First-principles data

According to PBEsol ΔSCF on r²SCAN+rVV10 geometries, a surface Ti atom (bonded to 3 N, and to O of the adsorbate; 0.7 Å above the adsorbate-free surface's top heavy atom) beside adsorbed atomic O on fully NH-covered TiN(111), with NH on the N sites that continue the bulk lattice (adsorbed at an areal density of 1.08/nm²) (remark: its lab check passed, but had no case like this; an idealized termination; its calibration, in a metal, may not carry over; a bond of the surface opens) has a BE(Ti 2p3/2) relative to the Fermi edge with single-line experimental calibration of 454.97 eV.
At the transition-state theory on PBEsol with r²SCAN+rVV10's prefactor level, Ni/Ir(100), single adatom at a close-packed step (remark: the same calculation in r2SCAN+rVV10 missed its lab check on barriers; functionals disagree on its spin) shows a terrace diffusion hop rate per path at 25 °C of 0.0017 s⁻¹, a terrace diffusion hop rate per path at 100 °C of 2.1 s⁻¹, a terrace diffusion hop rate per path at 250 °C of 6800 s⁻¹ and a terrace diffusion hop rate per path at 400 °C of 610000 s⁻¹.
At the optB88-vdW//rev-vdW-DF2 level, the dissociation step *Pt(C<sub>2</sub>H<sub>5</sub>)F<sub>5</sub> → *PtF<sub>5</sub> + *C<sub>2</sub>H<sub>5</sub> on the (111) facet of Pt (remark: the same calculation in rev-vdW-DF2 missed its lab check; only an estimate, as no saddle converged) shows a forward barrier E<sub>a</sub>,fwd, referenced to the adsorbed reactant of 1.88 eV.
According to LAK on r²SCAN geometries, an O atom (bonded to 1 In and 2 Ga; 2.78 Å from the defect) at an O vacancy holding one H (charge +1; as H on metal; the missing O was bonded to 1 In and 2 Ga; nearest metals Ga at 1.8 Å, In at 2.2 Å, Ga at 2.5 Å, Ga at 3.4 Å and Ga at 3.8 Å) in amorphous indium gallium zinc oxide with an atomic ratio of In:Ga:Zn = 2:3:1 (remark: such values missed their lab check; a learned potential made the glass; the sign means little, as η is near 1) has a ¹⁷O quadrupole coupling constant (C_Q) of 3.80 MHz.
According to harmonic transition-state theory on RPBE//rev-vdW-DF2, (CH<sub>3</sub>)<sub>3</sub>CNH<sub>2</sub>* decomposition to CH<sub>3</sub>C(CH<sub>2</sub>)(CH<sub>3</sub>)NH<sub>2</sub>* and H* on the (0001) face of ruthenium carrying 2.5 acetylacetonate groups per square nanometer (1.59 nm² cell, acac: acetylacetonate) (remark: may be too fast, as any rise to the separated fragments isn't counted; the reactant is unbound in this method, so this means little) has a log10(k<sub>f</sub>/s⁻¹) at 200 °C of 11.5, a log10(k<sub>f</sub>/s⁻¹) at 300 °C of 11.6 and a log10(k<sub>f</sub>/s⁻¹) at 400 °C of 11.7.
According to LAK on r²SCAN geometries, a Ga atom (bonded to 4 O; 3.82 Å from the defect) at interstitial H (charge -1; as a hydroxyl; nearest metals Ga at 2.5 Å, Ga at 2.5 Å, Ga at 2.6 Å, Ga at 3.0 Å and Ga at 3.1 Å) in amorphous Ga-Zn oxide (Ga:Zn = 2:1) (remark: such values missed their lab check; a learned potential made the glass; metals trap two of the electrons; includes a lasting rearrangement of the glass) has a ⁷¹Ga C_Q of 19.5 MHz.
At the rev-vdW-DF2 level, outward migration of boron at Rh(100) (areal density 1.7 B atoms/nm², from the strongest binding site no more than 2.15 Å below the surface to the strongest one on it) (remark: not checked against measurements) shows an overall barrier height excluding zero-point energy of 0.23 eV, a ZPE-corrected barrier minus uncorrected barrier of -0.05 eV and a ν<sub>0</sub>(300 °C) of 1.7e+13 s⁻¹.
At the PBE0-D3(BJ) on r²SCAN+rVV10 geometries level, the reaction Hf-O + NH3 → Hf-NH2 + H-O of one molecule with one Hf-O bond in amorphous-phase Hf<sub>2</sub>Si<sub>2</sub>O<sub>5</sub>N<sub>2</sub> (attack on Hf (linked to 5 O, 1 N) with O leaving (linked to 1 Si, 2 Hf, at 84° and 131° to the breaking bond), for one representative linkage of 2.03 Å) (remark: a learned potential made the glass) shows a calculated HOMO–LUMO gap at Γ of the initial molecule-free cell of 5.32 eV and a calculated Γ-point band gap of the supercell in the pre-reaction complex of 5.22 eV.
According to PBEsol on HSE06 geometries, a Ga–Ti defect pair (GaMg–TiMg) in rock-salt MgO (charge 0, spin 1/2, about C2v symmetry, nucleus: O with 5 Mg at 2.10 to 2.14 Å and 1 Ti at 2.11 Å, 2.11 Å from the atom with the most spin, mean of 2 alike) (remark: this charge is never the stable one) has a ¹⁷O isotropic hyperfine coupling constant of 1.40 MHz, an electron–nuclear dipolar coupling constant T for ¹⁷O (A∥ = A<sub>iso</sub> + 2T) of -4.88 MHz, a C<sub>Q</sub>(¹⁷O) of 1.13 MHz and an atomic spin population (Voronoi partitioning) of 0.035 electrons.
According to HSE06 (partly with r²SCAN force constants) + T-matrix and Boltzmann transport, a La substitutional on C (LaC) in 4H-SiC (4H stacking, hexagonal C position, Q = +3, La relaxed off-centre, free-carrier scattering not included, orientation-averaged) (remark: the same calculation in r2SCAN missed its lab check on dopants that give free carriers; the defect's scattering is probably a little low; from a small supercell, whose images affect the defect strongly) has a 300 K lattice thermal conductivity at a defect density of 1E17 cm-3 of 466 W/m-K, a κ<sub>L</sub> at room temperature with 1 × 10¹⁸ defects/cm³ of 424 W/m-K, a κ<sub>lat</sub>(300 K) at a defect concentration of 1×10¹⁹ cm⁻³ of 277 W/m-K and a lattice thermal conductivity at room temperature for a defect concentration of 1 × 10²⁰ cm⁻³ of 104 W/m-K.
According to r²SCAN, a Te–Zn defect pair (TeAs–ZnGa) in CuAu-I ordered In<sub>0.5</sub>Ga<sub>0.5</sub>As in No. 115 (ordered alloy, lowest-energy configuration for each charge state) (remark: not checked against measurements) has an algebraically smallest eigenvalue of P<sub>ij</sub>, the elastic dipole tensor, in the 0 charge state (positive if the crystal expands) of 4.3 eV, a middle principal value of the elastic dipole tensor P<sub>ij</sub> at q = 0 (positive = expands the crystal) of 4.3 eV and a highest principal component of the elastic dipole tensor, P<sub>max</sub> (charge state 0, positive for expansion of the host) of 5.6 eV.
At the r²SCAN+rVV10 level, SiH2(NEt2)2 adsorbed on bare GaAs(110) (associative (non-dissociative) adsorption at 0.55 nm⁻²) shows an energy cost of deforming the surface to its adsorbed geometry of 0.50 eV, a distortion energy of the adsorbate, E<sub>dist</sub>,ads of 0.45 eV, an interaction energy between the deformed adsorbate and the deformed surface of -2.00 eV and a nonlocal correlation contribution to the adsorption energy (dispersion) of -0.65 eV.
According to HSE06-D3(BJ)//r²SCAN+rVV10 with a ωB97M-V cluster correction, the etch step (*O)3Si(NH2) + HCl(g) → (*O)2SiCl(NH2) + *OH (HCl breaking the Si-O back bond) on α-cristobalite SiO<sub>2</sub>(101) at a single-silanol coverage of 4.9 groups/nm² (cell area 1.63 nm²) (remark: not checked against measurements; a proton is already shared or passed in the adsorbed state) has a reactant adsorption energy (negative if bound) of -0.74 eV.
At the r²SCAN level, an O atom (bonded to 2 In and 1 Zn; 3.73 Å from the defect) at an O vacancy (charge 0; the missing O was bonded to 1 In and 2 Ga; nearest metals In at 1.4 Å, Ga at 1.8 Å, Ga at 2.3 Å, In at 3.5 Å and In at 3.5 Å) in amorphous In-Ga-Zn oxide (In:Ga:Zn = 3:1:1) (remark: such values missed their lab check; a learned potential made the glass; it may ionize in a larger cell) shows a ¹⁷O quadrupole coupling constant (C_Q) of 5.31 MHz and an EFG asymmetry parameter η of 0.09.
At the r²SCAN+rVV10 level, Zr substituting for Se in free-standing monolayer 2H-WSe<sub>2</sub> (remark: not checked against measurements) shows a neutral defect formation energy, μ_Zr from hcp Zr, μ_Se from solid Se of 2.52 eV.
According to r²SCAN+rVV10, a Si atom (bonded to 2 H, and to O and Al of the surface) of intact adsorbed SiH2 on pristine (0001) facet of α-phase Al<sub>2</sub>O<sub>3</sub> (adsorbed at an areal density of 0.73/nm²) (remark: at best metastable, as a reacted form is lower) has a d_Si-H of 1.49 angstrom, a silicon–oxygen bond distance to the surface of 1.81 angstrom, a silicon–aluminum bond distance to the surface of 2.32 angstrom and a vertical distance above the highest heavy atom of the adsorbate-free surface of 1.8 angstrom.